Computed values

crystal, symmetry, method, volume [Å³ per atom]
IrNi5PtAg, I212121, GGA-PBEsol, 12.3